Computed values

crystal  symmetry  functional  result
Sr3Pt2Zn9  Immm  r2SCAN meta-GGA  states at Fermi level with spin-orbit coupling 0.39 per eV per atom
Ta2Ru5SiB2  P4/mbm  r2SCAN meta-GGA  states at Fermi level with spin-orbit coupling 0.28 per eV per atom; cohesive energy with spin-orbit coupling 6.94 eV/atom
BaSc2Bi2S  P4/mmm  r²SCAN+rVV10  states at Fermi level with spin-orbit coupling 0.40 per eV per atom
Sr2MgIr4Sn3  P-4m2  r2SCAN meta-GGA  states at Fermi level with spin-orbit coupling 0.40 per eV per atom